First-principles data

Compound	Symmetry	Functional	ΘD (elastic) [K]
BaN₆	Fddd	B3LYP+SOC	257.4
Ba₂NiSi₃	Pmm2	DFT-HSE06	328.1
Al₂CTe	I4̄2d	DFT-r2SCAN	464.3
Sr2BiCl	R-3m	AM05	164.9
W₂IrRh	P4/mmm	DFT-PBEsol	428.3
ScIn₂S₄	Imma	DFT-PBEsol	232.8
HfZrCuZn	P4mm	DFT-PBEsol	245.8
ordered Cd₀.₂Mg₀.₈S₀.₄Te₀.₆	Cm	DFT-PBEsol	210.3
SrCa₂As₂	P3̄m1	optB88-vdW	269.4
Y₂CuPd	Fm3̄m	DFT-PBEsol	269.0
NaAsSe₂	R3m	DFT-PBEsol	260.2
Cu₃AuAg₈	C2/m	MACE-MPA-0 (machine-learned potential)	208.0